DFT results

compound & symmetry & case & theory & defect's Huang-Rhys factor & room-temperature width of the acceptor's emission band [eV] \\
\hline
triclinic NaLa(SO4)2 & P-1 & phosphorus dopant on a sulfur site (P_S) & the study of a defect (r²SCAN, along one configuration coordinate) & 21.2 & 0.851 \\
fergusonite LuNbO4 & C2/c & nitrogen dopant on an oxygen site (N_O) & the study of a defect (r²SCAN, along one configuration coordinate) & 19.6 & 0.666 \\